Calculated properties

At the derived from the RPA on the volume (on r2SCAN's orbitals) level, ThAl4C4 (space group I4/m) shows a thorium mass per unit volume (RPA) of 3.39 g/cc.